DFT (PBEsol) gives MgTaCo2 [Fm-3m] (on the lattice of MgZrCo2) a B0 of 138 GPa.
DFT (PBEsol) gives the copper mercury thallium telluride CuHgTlTe₃ [Cm, monoclinic] a B0 of 44 GPa.
MACE-MPA-0 (machine-learned potential) predicts that the niobium titanium carbide Nb₄TiC₃ [P6₃/mmc, hexagonal] has a B0 of 250 GPa.
DFT (r2SCAN) gives HfZrIr₂Co₂In₂ [P4̄m2, tetragonal] a B0 of 176 GPa.
DFT (PBEsol) gives the calcium tin sulfide CaSnS₂ [P4/mmm, tetragonal] a B0 of 62 GPa.
PET-MAD-S 1.6 (machine-learned potential) predicts that the niobium gallium carbide Nb₄GaC₂ [R3̄m, rhombohedral] has a B0 of 181 GPa.
MACE-MPA-0 (machine-learned potential) predicts that Cu₄Hg₂SnGeTe₈ [Amm2, orthorhombic] has a B0 of 42 GPa.
DFT (r2SCAN) gives Cd4MnSe4Te [I-4] a B0 of 49 GPa.
SevenNet-l3i5 (machine-learned potential) predicts that intermetallic Mn₆CoAl [P4/mmm, tetragonal] has a B0 of 114 GPa.
SevenNet-0 (machine-learned potential) predicts that the tantalum tin selenide Ta₂SnSe₄ [Imm2, orthorhombic] has a B0 of 53 GPa.
SevenNet-0 (machine-learned potential) gives the magnesium indium nitride MgIn₂N [P6₃/mmc, hexagonal] a B0 of 33 GPa.
MACE-MPA-0 (machine-learned potential) gives intermetallic WMnFeGa [P4̄2m, tetragonal] a B0 of 186 GPa.